Relaxed structures from a DFT study of an O vacancy near the interface of amorphous Al2O3 on ZnO(11-20)

They can include metastable forms and reference structures, such as a clean host or a free molecule. Learned potentials proposed many of the starting structures, and made any amorphous part.

A reaction's end (Al50H2O138Zn64), relaxed in r2SCAN:
254
Lattice="11.2082 0 0 0 10.4233 0 0 0 24.4161" pbc="T T T"
Zn 7.531 2.74 0.274
O 3.928 7.203 0.522
O 9.635 1.781 0.59
Zn 3.825 5.206 0.627
O 7.554 10.089 0.625
Zn 9.544 10.242 0.605
O 1.855 4.677 0.721
O 7.553 4.65 0.708
Zn 1.838 2.672 0.785
Zn 1.981 7.962 0.761
Zn 7.631 7.967 0.832
O 1.989 9.865 0.803
O 3.765 2.143 0.87
Zn 9.309 5.294 0.95
O 9.47 7.325 0.85
Zn 3.729 0.134 0.966
O 6.717 2.122 2.211
Zn 6.724 0.168 2.333
Zn 10.332 2.553 2.261
O 4.726 4.688 2.29
Zn 6.637 5.238 2.264
Zn 4.821 7.844 2.258
Zn 1.029 0.018 2.359
O 1.028 2.007 2.388
Zn 4.877 2.722 2.418
O 10.408 4.551 2.372
O 1.125 7.215 2.421
O 6.675 7.235 2.363
Zn 10.482 7.855 2.441
O 4.87 9.834 2.35
O 10.38 9.812 2.351
Zn 1.036 5.262 2.458
O 9.473 1.987 3.939
Zn 7.613 2.649 3.875
O 7.587 4.622 3.922
O 3.907 7.231 3.904
O 7.615 9.812 3.911
Zn 3.901 0.007 3.977
Zn 9.48 0.01 3.979
O 3.9 1.991 3.96
Zn 2.021 2.595 3.987
O 2.021 4.577 3.993
Zn 9.462 5.19 4.004
Zn 3.871 5.255 3.965
O 9.49 7.172 3.998
Zn 7.624 7.827 3.973
Zn 2.043 7.86 4.024
O 2.025 9.831 3.984
O 6.713 1.969 5.522
Zn 4.84 7.806 5.548
O 1.097 1.96 5.607
Zn 4.845 2.597 5.58
Zn 10.432 2.574 5.559
O 4.819 4.577 5.556
O 10.435 4.552 5.59
Zn 1.09 5.186 5.624
Zn 6.691 5.202 5.557
O 1.105 7.166 5.617
O 6.702 7.179 5.59
Zn 10.442 7.79 5.603
O 4.844 9.782 5.57
O 10.432 9.771 5.582
Zn 1.089 10.406 5.611
Zn 6.712 10.412 5.556
Zn 7.663 2.547 7.148
O 7.648 4.525 7.141
O 7.658 9.742 7.149
O 3.919 1.935 7.185
O 9.531 1.916 7.193
Zn 2.046 2.555 7.229
O 2.039 4.532 7.218
Zn 9.518 5.141 7.234
Zn 3.903 5.165 7.2
O 3.912 7.143 7.16
O 9.517 7.123 7.209
Zn 2.045 7.767 7.242
Zn 7.656 7.766 7.205
O 2.041 9.746 7.205
Zn 3.906 10.38 7.19
Zn 9.525 10.36 7.237
O 6.754 1.89 8.781
Zn 4.887 2.53 8.793
Zn 10.479 2.494 8.817
O 4.847 4.509 8.805
O 10.463 4.472 8.83
Zn 6.716 5.126 8.758
O 6.729 7.104 8.829
Zn 10.476 7.727 8.81
Zn 4.865 7.75 8.77
O 4.865 9.724 8.779
O 10.468 9.703 8.845
Zn 1.121 10.349 8.843
Zn 6.738 10.334 8.785
O 1.153 1.907 8.87
Zn 1.119 5.107 8.864
O 1.131 7.092 8.862
O 7.685 4.448 10.312
O 7.705 9.646 10.341
O 9.586 1.791 10.442
O 3.989 1.881 10.406
Zn 7.73 2.471 10.375
Zn 3.924 5.101 10.443
O 9.553 7.034 10.4
O 3.958 7.081 10.371
Zn 7.691 7.679 10.434
O 2.063 9.659 10.408
Zn 3.914 10.32 10.397
Zn 2.122 2.511 10.491
O 2.048 4.5 10.479
Zn 9.559 5.039 10.495
Zn 2.086 7.688 10.47
Zn 9.582 10.219 10.547
Zn 10.642 2.313 12.011
Zn 6.821 5.037 11.981
Zn 4.865 7.685 12.022
O 4.946 9.678 11.965
Zn 6.83 10.188 12.039
O 1.309 1.723 12.136
O 6.805 1.786 12.051
Zn 4.887 2.422 12.081
O 10.53 4.287 12.075
O 4.94 4.432 12.066
Zn 10.459 7.576 12.057
Zn 1.219 10.174 12.15
Zn 1.169 5.048 12.224
O 6.726 7.024 12.192
O 1.181 7.116 12.23
O 10.534 9.566 12.198
O 8.009 4.093 13.143
O 8.086 9.225 13.15
O 9.218 6.456 13.162
O 3.658 6.644 13.182
O 2.675 9.348 13.234
O 2.505 4.063 13.303
O 3.738 1.527 13.398
O 9.304 1.48 13.436
Al 7.761 2.409 13.441
Al 7.86 7.523 13.516
Al 9.665 4.775 13.646
Al 4.01 4.955 13.551
Al 2.298 7.687 13.573
Al 4.17 10.246 13.561
Al 2.184 2.343 13.724
Al 9.604 9.905 13.884
O 0.169 5.461 14.349
O 0.567 2.81 14.357
O 11.114 0.21 14.63
O 5.537 9.961 14.562
O 9.944 8.293 14.79
Al 10.39 1.891 14.867
O 6.801 2.026 14.864
O 4.931 4.225 14.872
O 9.506 3.659 15.103
Al 11.128 7.003 15.132
O 1.361 8.034 15.089
Al 1.212 4.246 15.337
O 7.5 7.303 15.261
Al 6.799 0.294 15.427
O 8.548 10.323 15.527
O 2.6 5.401 15.641
O 4.561 7.264 15.615
Al 0.999 9.782 15.734
O 2.465 0.235 15.837
O 2.515 2.884 15.775
Al 6.154 3.29 15.973
Al 6.065 6.633 16.131
Al 8.954 7.812 16.214
Al 3.735 4.117 16.255
O 6.794 5.019 16.426
O 10.111 1.767 16.628
O 10.26 6.63 16.622
Al 3.322 6.701 16.742
Al 9.934 3.523 16.82
Al 3.169 1.475 16.892
O 0.327 4.308 16.923
O 4.668 2.71 16.962
O 6.378 0.146 17.13
Al 9.429 0.133 17.116
O 11.065 9.676 17.219
H 6.268 7.899 17.323
O 7.312 2.797 17.352
O 4.407 5.381 17.472
O 1.705 6.804 17.684
O 8.635 8.725 17.664
Al 5.143 9.256 17.743
O 4.032 0.18 17.986
Al 7.434 4.533 17.983
Al 0.152 5.916 17.99
O 3.901 7.965 18.064
O 9.203 4.448 18.173
Al 7.04 1.334 18.285
O 2.102 1.588 18.444
H 7.467 6.404 18.499
O 8.665 0.725 18.651
O 2.736 4.123 18.878
Al 7.507 8.095 18.877
Al 11.173 9.028 18.885
Al 4.455 4.488 19.013
Al 2.477 7.669 19.017
Al 1.297 3.043 19.113
O 10.675 7.325 19.12
Al 2.843 0.195 19.255
O 6.226 4.186 19.252
O 1.711 9.238 19.278
O 6.119 9.167 19.295
O 10.834 2.427 19.369
O 0.395 4.795 19.452
Al 9.965 3.994 19.781
O 6.286 1.545 19.967
Al 9.679 1.283 20.098
O 10.444 9.988 20.18
O 8.622 2.819 20.308
O 2.261 6.72 20.421
O 8.14 7.826 20.52
Al 5.722 10.353 20.545
Al 6.955 3.19 20.572
Al 2.268 4.85 20.618
Al 9.77 7.02 20.635
O 3.915 10.366 20.725
O 4.157 4.77 20.765
O 1.737 3.057 20.888
O 9.449 5.289 20.918
O 11.031 7.71 21.744
O 6.853 4.45 21.828
O 6.66 9.735 21.906
O 1.372 0.194 22.045
O 10.105 1.188 21.972
Al 10.875 9.943 21.96
Al 5.244 5.141 22.088
O 5.444 6.904 22.136
Al 1.61 7.163 22.077
Al 7.099 7.853 22.133
Al 1.634 1.999 22.226
O 1.762 5.344 22.298
Al 3.124 10.156 22.389
Al 8.635 5 22.527
O 2.931 8.316 22.543
O 3.282 1.619 22.764
O 8.473 6.85 22.797
O 8.774 3.343 23.096
Al 10.095 2.293 23.368
Al 4.571 7.964 23.421
O 0.648 2.775 23.51
O 4.596 4.226 23.494
O 10.157 9.262 23.455
O 10.289 5.373 23.6
Al 10.218 7.41 23.56
O 4.506 9.851 23.612
O 6.109 1.624 23.665
Al 4.54 2.451 23.696
Al 6.349 10.209 23.658
Al 0.837 5.173 23.752
O 6.376 8.28 23.833
O 0.871 7.051 23.889

A reaction's end (Al50H2O138Zn64), relaxed in HSE06:
254
Lattice="11.2082 0 0 0 10.4233 0 0 0 24.4161" pbc="T T T"
Zn 7.528 2.695 0.248
O 3.928 7.16 0.515
O 9.635 1.742 0.576
Zn 3.82 5.155 0.62
O 7.541 10.037 0.587
Zn 9.534 10.202 0.576
O 1.845 4.63 0.737
O 7.546 4.599 0.706
O 3.765 2.071 0.84
Zn 1.843 2.62 0.776
O 9.455 7.282 0.804
Zn 1.978 7.917 0.761
Zn 7.614 7.923 0.804
O 1.985 9.814 0.812
Zn 3.731 0.063 0.918
Zn 9.3 5.25 0.906
O 6.707 2.083 2.199
Zn 10.332 2.526 2.249
Zn 6.714 0.13 2.297
O 4.718 4.65 2.29
Zn 6.631 5.199 2.256
O 6.675 7.203 2.349
Zn 4.819 7.81 2.26
O 4.859 9.8 2.333
O 10.368 9.778 2.33
O 1.025 1.978 2.384
Zn 4.864 2.681 2.389
O 10.391 4.53 2.353
O 1.108 7.185 2.42
Zn 10.46 7.82 2.405
Zn 1.02 10.409 2.352
Zn 1.02 5.231 2.462
O 3.895 1.976 3.95
O 9.47 1.97 3.928
Zn 7.606 2.626 3.858
O 7.578 4.602 3.923
O 3.901 7.213 3.909
O 7.603 9.799 3.897
Zn 2.015 2.579 3.981
O 2.011 4.563 4
Zn 3.864 5.234 3.961
Zn 9.453 5.175 3.989
O 9.484 7.16 3.985
Zn 2.033 7.842 4.015
Zn 7.615 7.812 3.962
O 2.016 9.814 3.982
Zn 3.894 10.412 3.958
Zn 9.471 10.413 3.957
O 6.71 1.968 5.517
Zn 10.425 2.572 5.547
Zn 6.707 10.408 5.547
O 1.092 1.961 5.607
Zn 4.841 2.595 5.566
O 4.812 4.579 5.563
O 10.425 4.554 5.585
Zn 1.083 5.185 5.629
Zn 6.687 5.199 5.556
O 1.1 7.168 5.62
O 6.7 7.18 5.592
Zn 4.834 7.802 5.555
Zn 10.432 7.788 5.592
O 4.837 9.78 5.558
O 10.42 9.772 5.573
Zn 1.08 10.404 5.602
Zn 7.658 2.561 7.141
O 9.528 1.933 7.19
O 3.918 1.953 7.181
Zn 2.045 2.571 7.224
O 7.64 4.543 7.152
O 2.033 4.552 7.232
Zn 3.899 5.181 7.205
Zn 9.513 5.157 7.229
O 9.516 7.141 7.213
O 3.914 7.161 7.183
Zn 2.042 7.782 7.24
Zn 7.649 7.78 7.211
O 2.034 9.763 7.202
O 7.647 9.757 7.156
Zn 3.904 10.393 7.175
Zn 9.515 10.373 7.228
O 6.755 1.918 8.779
Zn 10.478 2.526 8.809
Zn 4.891 2.566 8.781
O 4.843 4.548 8.822
O 10.458 4.507 8.837
Zn 6.716 5.162 8.769
Zn 4.864 7.775 8.8
Zn 10.473 7.753 8.816
O 10.454 9.733 8.848
O 4.861 9.751 8.766
Zn 1.105 10.382 8.829
Zn 6.737 10.356 8.802
O 1.153 1.942 8.87
Zn 1.117 5.138 8.88
O 1.135 7.125 8.874
O 6.734 7.142 8.855
O 7.666 4.495 10.335
O 9.595 1.84 10.441
O 3.995 1.948 10.404
Zn 7.733 2.513 10.369
O 3.964 7.124 10.425
O 9.563 7.077 10.42
O 2.05 9.723 10.403
O 7.696 9.691 10.377
Zn 3.904 10.385 10.364
Zn 2.122 2.545 10.493
O 2.05 4.539 10.505
Zn 3.923 5.144 10.46
Zn 9.543 5.083 10.495
Zn 7.699 7.725 10.469
Zn 2.097 7.758 10.465
Zn 9.572 10.265 10.553
O 4.927 9.738 11.909
O 6.806 1.847 12.035
Zn 10.645 2.38 12.013
Zn 6.802 5.093 12.013
Zn 4.898 2.514 12.074
O 10.535 4.356 12.079
O 4.897 4.533 12.126
Zn 10.476 7.62 12.077
Zn 4.885 7.747 12.063
Zn 1.205 10.249 12.148
Zn 6.815 10.231 12.088
O 1.319 1.798 12.155
Zn 1.172 5.101 12.234
O 6.745 7.078 12.235
O 1.232 7.169 12.233
O 10.527 9.603 12.207
O 8.018 4.149 13.14
O 9.241 6.522 13.198
O 8.085 9.261 13.201
O 2.675 9.424 13.21
O 3.75 1.619 13.377
O 9.313 1.554 13.413
Al 7.769 2.465 13.416
O 2.478 4.182 13.427
O 3.76 6.8 13.397
Al 4.165 10.334 13.49
Al 9.673 4.838 13.639
Al 4.01 5.055 13.65
Al 7.867 7.559 13.585
Al 2.3 7.772 13.578
Al 2.196 2.39 13.78
Al 9.605 9.94 13.908
O 0.232 5.57 14.335
O 0.585 2.886 14.366
O 5.572 10.008 14.41
O 11.11 0.278 14.592
O 6.788 2.027 14.8
Al 10.404 1.958 14.83
O 4.963 4.25 14.894
O 9.956 8.353 14.85
O 9.53 3.732 15.074
O 1.375 8.137 15.086
Al 11.159 7.083 15.157
Al 1.326 4.373 15.253
O 7.558 7.302 15.332
Al 6.814 0.286 15.354
O 8.578 10.42 15.521
O 2.434 0.419 15.678
O 2.791 5.571 15.664
Al 1.011 9.881 15.689
O 2.535 3.013 15.779
Al 6.124 3.232 15.933
Al 3.791 4.177 16.288
O 4.959 7.688 16.315
Al 8.993 7.825 16.293
O 6.846 4.894 16.487
O 10.178 1.856 16.598
Al 6.42 6.653 16.605
O 10.315 6.658 16.643
Al 10.061 3.613 16.744
O 0.414 4.417 16.837
Al 3.163 1.524 16.855
O 4.649 2.701 16.945
Al 3.467 6.754 16.971
O 6.337 10.418 17.014
Al 9.501 0.229 17.076
O 11.145 9.783 17.189
O 7.223 2.564 17.3
O 4.483 5.365 17.54
Al 5.036 9.121 17.593
O 1.754 6.81 17.707
O 8.863 8.832 17.731
O 3.937 0.073 17.82
Al 7.462 4.174 17.941
Al 0.217 5.916 17.975
O 9.195 4.345 18.125
Al 6.992 1.106 18.252
O 2.152 1.597 18.436
O 3.86 7.94 18.409
O 8.685 0.746 18.608
Al 7.533 8.096 18.732
Al 11.044 9.023 18.818
O 2.776 4.124 18.938
Al 1.329 3.028 19.147
Al 4.503 4.466 19.07
O 10.716 7.285 19.125
Al 2.336 7.658 19.134
O 6.158 9.216 19.13
Al 2.821 0.111 19.159
O 6.276 4.095 19.246
O 1.597 9.241 19.287
O 10.875 2.361 19.398
O 0.376 4.724 19.367
Al 9.982 3.926 19.737
H 5.859 6.394 19.679
H 5.244 6.817 19.663
O 6.287 1.456 19.946
Al 9.678 1.244 20.086
O 10.365 9.931 20.188
O 8.635 2.77 20.291
O 8.085 7.675 20.393
O 2.204 6.626 20.476
Al 5.695 10.261 20.471
Al 6.966 3.086 20.57
Al 9.758 6.959 20.61
O 3.893 10.294 20.644
Al 2.349 4.784 20.698
O 4.204 4.653 20.829
O 1.741 3.038 20.918
O 9.472 5.219 20.874
O 11.011 7.624 21.745
O 6.875 4.363 21.817
O 6.626 9.624 21.829
Al 10.865 9.912 21.94
O 1.368 0.137 22.029
O 10.119 1.156 21.965
Al 5.284 5.044 22.142
Al 1.592 7.097 22.114
Al 7.076 7.763 22.07
Al 1.633 1.933 22.219
O 5.436 6.801 22.183
Al 3.125 10.092 22.325
O 1.824 5.284 22.368
Al 8.662 4.936 22.473
O 2.928 8.259 22.522
O 3.291 1.547 22.722
O 8.48 6.794 22.714
O 8.794 3.301 23.088
Al 10.109 2.249 23.363
Al 4.569 7.906 23.409
O 10.149 9.219 23.424
O 0.663 2.701 23.514
O 4.625 4.137 23.529
Al 10.209 7.368 23.517
O 6.117 1.55 23.615
O 10.296 5.327 23.57
O 4.507 9.79 23.564
Al 6.352 10.134 23.598
Al 4.543 2.363 23.672
Al 0.837 5.135 23.773
O 6.386 8.231 23.785
O 0.86 7.009 23.892

A reaction's end (Al50H2O138Zn64), relaxed in HSE06:
254
Lattice="11.2082 0 0 0 10.4233 0 0 0 24.4161" pbc="T T T"
Zn 7.545 2.731 0.261
O 3.94 7.197 0.503
O 9.628 1.781 0.569
Zn 3.839 5.195 0.607
O 7.55 10.069 0.614
Zn 9.542 10.239 0.586
O 7.57 4.631 0.718
O 1.857 4.68 0.698
Zn 1.994 7.96 0.749
O 3.769 2.137 0.847
Zn 1.838 2.668 0.762
O 9.477 7.324 0.822
Zn 7.63 7.947 0.813
O 2.001 9.858 0.806
Zn 3.741 0.126 0.941
Zn 9.325 5.288 0.914
O 6.71 2.109 2.222
Zn 6.72 0.157 2.323
Zn 10.335 2.551 2.25
O 4.729 4.682 2.281
Zn 6.645 5.223 2.264
Zn 4.828 7.838 2.253
O 4.864 9.83 2.344
O 10.381 9.811 2.336
Zn 1.034 0.017 2.351
O 1.032 2.01 2.373
Zn 4.87 2.712 2.404
O 10.408 4.553 2.357
Zn 1.037 5.257 2.442
O 1.125 7.213 2.406
O 6.682 7.226 2.352
Zn 10.479 7.853 2.42
O 9.477 1.986 3.931
Zn 7.612 2.643 3.879
O 7.588 4.617 3.93
O 3.909 7.229 3.901
O 7.613 9.81 3.91
Zn 3.899 0.003 3.975
Zn 9.48 0.005 3.967
O 3.898 1.991 3.957
Zn 2.017 2.595 3.98
O 2.018 4.58 3.985
Zn 3.873 5.25 3.959
Zn 9.465 5.188 3.993
O 9.494 7.174 3.986
Zn 7.624 7.822 3.967
Zn 2.042 7.855 4.012
O 2.022 9.829 3.982
O 6.711 1.97 5.531
O 1.096 1.963 5.605
Zn 4.84 2.595 5.581
Zn 10.429 2.574 5.558
O 4.814 4.58 5.561
O 10.431 4.555 5.588
Zn 1.09 5.185 5.621
Zn 6.689 5.2 5.564
O 1.106 7.169 5.612
O 6.702 7.181 5.589
Zn 4.838 7.805 5.552
Zn 10.439 7.79 5.598
O 4.839 9.783 5.574
O 10.427 9.774 5.58
Zn 1.087 10.406 5.609
Zn 6.71 10.411 5.557
O 3.918 1.941 7.194
O 9.528 1.922 7.197
Zn 2.043 2.557 7.23
Zn 7.657 2.55 7.161
O 2.034 4.538 7.223
O 7.64 4.532 7.157
Zn 9.514 5.145 7.234
Zn 3.9 5.167 7.21
O 3.912 7.148 7.17
O 9.517 7.129 7.21
Zn 2.042 7.769 7.24
Zn 7.651 7.768 7.21
O 7.651 9.747 7.161
O 2.036 9.751 7.21
Zn 3.905 10.382 7.199
Zn 9.521 10.363 7.236
O 6.749 1.899 8.797
Zn 4.88 2.537 8.808
Zn 10.473 2.501 8.824
O 4.837 4.518 8.825
O 10.454 4.483 8.84
Zn 6.709 5.132 8.776
O 6.726 7.113 8.84
Zn 10.469 7.731 8.818
Zn 4.859 7.755 8.786
O 4.857 9.733 8.796
Zn 6.732 10.34 8.798
Zn 1.116 10.353 8.848
O 1.149 1.914 8.874
Zn 1.114 5.113 8.871
O 1.128 7.101 8.867
O 10.459 9.711 8.853
O 7.665 4.461 10.341
O 3.988 1.894 10.429
Zn 7.718 2.481 10.399
O 9.544 7.045 10.411
O 3.958 7.093 10.394
O 2.057 9.672 10.419
O 7.689 9.658 10.365
Zn 3.913 10.329 10.422
O 9.578 1.805 10.451
Zn 2.118 2.516 10.498
O 2.042 4.508 10.491
Zn 9.541 5.049 10.503
Zn 3.919 5.111 10.473
Zn 2.085 7.701 10.473
Zn 7.682 7.689 10.452
Zn 9.567 10.233 10.551
Zn 10.624 2.325 12.028
Zn 6.801 5.041 12.018
O 4.934 9.682 11.998
O 1.295 1.735 12.143
O 6.797 1.801 12.08
Zn 4.875 2.441 12.113
O 10.519 4.299 12.084
O 4.913 4.453 12.114
Zn 10.444 7.59 12.069
Zn 4.858 7.685 12.057
Zn 6.818 10.199 12.065
Zn 1.16 5.056 12.233
O 6.726 7.034 12.22
O 1.166 7.13 12.231
O 10.515 9.578 12.21
Zn 1.206 10.185 12.158
O 8.006 4.1 13.162
O 9.22 6.463 13.186
O 3.629 6.655 13.201
O 8.072 9.231 13.179
O 2.659 9.358 13.249
O 2.48 4.07 13.336
O 3.717 1.53 13.41
O 9.296 1.488 13.448
Al 7.758 2.421 13.466
Al 7.863 7.528 13.542
Al 3.976 4.974 13.61
Al 2.271 7.699 13.571
Al 4.152 10.254 13.585
Al 2.168 2.343 13.728
Al 9.663 4.778 13.654
Al 9.592 9.911 13.898
O 0.561 2.806 14.369
O 0.169 5.467 14.351
O 11.101 0.214 14.638
O 5.512 9.98 14.593
O 9.934 8.3 14.804
Al 10.382 1.893 14.875
O 6.793 2.028 14.879
O 4.921 4.207 14.892
O 9.507 3.658 15.103
Al 11.117 7.006 15.132
O 1.343 8.04 15.087
Al 1.222 4.25 15.321
O 7.509 7.291 15.283
Al 6.793 0.298 15.441
O 8.543 10.339 15.537
O 2.62 5.398 15.626
O 4.584 7.229 15.612
Al 0.987 9.785 15.734
O 2.447 0.24 15.844
O 2.507 2.885 15.792
Al 6.136 3.28 15.989
Al 6.079 6.617 16.151
Al 8.957 7.81 16.229
Al 3.729 4.107 16.272
O 6.791 5.001 16.432
O 10.113 1.776 16.634
O 10.263 6.631 16.624
Al 3.341 6.691 16.738
Al 9.954 3.533 16.811
Al 3.155 1.473 16.898
O 0.336 4.324 16.906
O 4.654 2.708 16.986
O 6.381 0.141 17.143
Al 9.433 0.141 17.115
O 11.062 9.68 17.219
H 6.271 7.914 17.315
O 7.296 2.782 17.36
O 4.406 5.371 17.481
O 1.718 6.797 17.667
O 8.639 8.728 17.67
Al 5.146 9.256 17.744
O 4.028 0.173 17.975
Al 7.437 4.506 17.979
Al 0.167 5.914 17.979
O 3.906 7.962 18.051
O 9.202 4.437 18.159
Al 7.049 1.322 18.293
O 2.11 1.584 18.46
H 7.464 6.41 18.476
O 8.675 0.723 18.651
O 2.742 4.117 18.886
Al 7.508 8.095 18.872
Al 11.177 9.026 18.878
Al 4.462 4.47 19.01
Al 2.481 7.661 18.999
Al 1.307 3.041 19.127
O 10.689 7.324 19.111
Al 2.849 0.182 19.247
O 6.234 4.179 19.253
O 1.717 9.229 19.263
O 6.12 9.161 19.293
O 10.845 2.425 19.37
O 0.397 4.788 19.433
Al 9.973 3.99 19.762
O 6.299 1.536 19.972
Al 9.691 1.283 20.091
O 10.454 9.987 20.171
O 8.633 2.816 20.294
O 2.27 6.714 20.404
O 8.143 7.816 20.508
Al 5.728 10.346 20.54
Al 6.969 3.182 20.562
Al 2.289 4.847 20.617
Al 9.776 7.018 20.62
O 3.923 10.359 20.71
O 4.17 4.762 20.758
O 1.742 3.064 20.896
O 9.457 5.287 20.894
O 11.037 7.704 21.727
O 6.867 4.436 21.819
O 6.665 9.723 21.895
Al 10.883 9.944 21.945
O 1.384 0.182 22.026
O 10.113 1.184 21.957
Al 5.261 5.126 22.076
O 5.455 6.887 22.127
Al 1.619 7.167 22.053
Al 7.104 7.84 22.116
Al 1.644 1.983 22.214
O 1.78 5.355 22.289
Al 3.135 10.146 22.369
Al 8.653 4.996 22.497
O 2.946 8.311 22.52
O 3.293 1.603 22.745
O 8.481 6.839 22.776
O 8.802 3.352 23.08
Al 10.107 2.287 23.353
Al 4.581 7.954 23.401
O 10.163 9.261 23.433
O 0.66 2.727 23.504
O 4.612 4.207 23.477
Al 10.225 7.413 23.534
O 10.311 5.381 23.576
O 4.515 9.838 23.594
Al 6.356 10.194 23.643
O 6.117 1.609 23.658
Al 4.549 2.435 23.679
Al 0.855 5.212 23.74
O 6.383 8.269 23.81
O 0.882 7.069 23.866
